{"compound": "gas-phase negative ion formation via e⁻ + ScCl₃(CO) → ScCl₂(CO)⁻ + Cl", "method": "CCSD(T)//ωB97X-D3(BJ)", "remark": "not checked against measurements; a ground state's spin is unsure", "thermochemical threshold energy at 0 K [eV]": 3.71}
{"compound": "amorphous HfO₂ with a surface OH density of 6.7 nm⁻²", "system": "N atom (bonded to 2 C and Sn; accepting an H bond from O) of intact adsorbed Sn(NMe2)4, at a coverage of 0.84/nm²", "method": "PBEsol ΔSCF on r²SCAN+rVV10 geometries", "remark": "its lab check passed, but had no case like this; one small patch, and a learned potential made the glass; at best metastable, as a reacted form is lower; a bond of the surface opens", "core-level N 1s binding energy (from the vacuum level of the adsorbate-free surface, calibrated to one measured line) [eV]": 403.30}
{"compound": "Ge-H cleavage reaction between the OH⁻ anion and SiGe in aqueous media (cluster model: GeH(SiH₃)F-H)", "system": "microsolvated by 3 extra waters, 1 mol/L etchant, associative route", "method": "ωB97M-V/C-PCM//B3LYP-D4", "remark": "this method missed its lab check", "Gibbs energy of the reactant complex relative to the separated reactants (25 °C) [kJ/mol]": 39.9, "Gibbs energy of the first intermediate relative to the separated reactants (adduct, 25 °C) [kJ/mol]": -16.4, "Gibbs energy of the second intermediate relative to the separated reactants (with the bond broken and a new group on the center, 25 °C) [kJ/mol]": 87.8, "Gibbs energy of the product complex relative to the separated reactants (25 °C) [kJ/mol]": -36.2}
{"compound": "hydrogenated amorphous silicon, with 10% H (modelled as H12Si108)", "system": "reaction Si-Si + NH3 → Si-NH2 + H-Si of one molecule with one Si-Si bond, at one 2.36 Å bond picked as typical, with the attacked Si bonded to 4 Si, and the leaving Si to 4 Si at angles of 88°, 102° and 111° to the bond, with the molecule beside it, before it reacts", "method": "r²SCAN+rVV10", "remark": "a learned potential made the glass; other bonds change too", "Bader charge of the attacked Si [e]": -0.14, "Bader charge of the leaving Si [e]": 0.04, "Bader charge of the molecule's N [e]": -1.42, "Bader charge of the transferred H [e]": 0.42}
{"compound": "monoclinic ZrO₂(1̄11), hydroxylated (4.5 bridging OH per nm²)", "system": "reaction O-H* + HfCp(NMe2)3 → O-Hf(NMe2)3* + CpH (HfCp(NMe2)3 = (cyclopentadienyl)tris(dimethylamido)hafnium), in-plane cell area 1.33 nm²", "method": "optB88-vdW//r²SCAN+rVV10", "remark": "r2SCAN+rVV10 missed its lab check on barriers; a lower, reacted state exists; includes a rearrangement of the surface; other bonds change too", "activation barrier (from the adsorbed state) [eV]": 0.55}
{"compound": "dissociation of adsorbed SiCl₃CH₂CHCH₂ into adsorbed SiCl₂CH₂CHCH₂ and an adsorbed Cl atom on Si-terminated MnP-type RhSi(011) (axes b < a < c)", "method": "rev-vdW-DF2", "Si-Cl distance in the transition state (breaking bond) [Å]": 2.49, "magnitude of the transition state's imaginary frequency (rigid slab) [cm-1]": 119, "net Bader charge on the adsorbate in the transition state [e]": -1.52, "zero-point correction to the forward barrier [eV]": -0.04}
{"compound": "H-terminated Si(110)", "system": "reaction SiCl4(g) + H* → SiCl3* + HCl(g) (exchange with a surface group; the two bonds swap partners) at a surface Si atom, in-plane supercell area 1.25 nm²", "method": "r²SCAN+rVV10", "Si-Si distance at the transition state (a bond that the reaction forms) [Å]": 2.72, "Cl-H distance at the transition state (a bond that the reaction forms) [Å]": 1.76, "Si-Cl distance at the transition state (a bond that the reaction breaks) [Å]": 2.67, "Si-H distance at the transition state (a bond that the reaction breaks) [Å]": 1.81, "lower bound on the transition state's imaginary frequency [cm-1]": 696}
{"compound": "bare Cu(111)", "system": "reaction W(CO)6 → W(CO)5* + CO* (dissociative adsorption), 0.88 nm² cell", "method": "transition-state theory on rev-vdW-DF2//r²SCAN+rVV10", "remark": "r2SCAN+rVV10 missed its lab check on barriers; a barrierless path may exist", "log10 of the rate of crossing the barrier in s⁻¹ (from the gas at 1 Torr, per free site, 100 °C)": -1.6, "log10 of the rate of crossing the barrier in s⁻¹ (from the gas at 1 Torr, per free site, 200 °C)": -1.3, "log10 of the rate of crossing the barrier in s⁻¹ (from the gas at 1 Torr, per free site, 300 °C)": -1.0, "log10 of the rate of crossing the barrier in s⁻¹ (from the gas at 1 Torr, per free site, 400 °C)": -0.8}
{"compound": "the gas-phase dissociation B2Br4 → BBr2 + BBr2", "system": "parent molecule: diboron tetrabromide", "method": "r²SCAN-D4//ωB97X-D3(BJ)", "remark": "not checked against measurements", "bond dissociation energy at 0 K [eV]": 3.96}
{"compound": "gas-phase reaction Ti(vinyl)Cl3 → TiHCl3 + C2H2", "method": "transition-state theory on r²SCAN-D4//ωB97M-V", "remark": "not checked against measurements; the saddle lies below the separated products", "log10 of the high-pressure rate constant in s⁻¹ (200 °C)": -8.3, "log10 of the high-pressure rate constant in s⁻¹ (300 °C)": -4.5, "log10 of the high-pressure rate constant in s⁻¹ (400 °C)": -1.8}
{"compound": "SrTiO₃ in its perovskite form", "system": "(110) film clamped to the lattice of CaRuO3, space group Imm2", "method": "r²SCAN+rVV10", "remark": "not checked against measurements", "strain energy relative to the stress-free cell [meV per formula unit]": 55.8, "mean in-plane stress (positive if tensile) [GPa]": -7.9, "imposed biaxial strain (positive if tensile) [%]": -2.08}
{"compound": "RuO₂_ads on ruthenium (101̄1)", "method": "detailed balance with unit sticking on RPBE//rev-vdW-DF2", "remark": "the same calculation in rev-vdW-DF2 missed its lab check on binding energies", "log10 of the desorption rate constant in s⁻¹ (200 °C)": -31.8, "log10 of the desorption rate constant in s⁻¹ (300 °C)": -23.1, "log10 of the desorption rate constant in s⁻¹ (400 °C)": -17.0}